Calculated properties

Formula  Symmetry  Method  Result
KMn(CO3)F  P-6c2  r2SCAN+U  density 3.00 g/cm^3; formation energy with respect to competing phases -9 meV atom⁻¹
CaVSiO$_{5}$  Cc, monoclinic  r²SCAN  bulk elastic modulus 130 GPa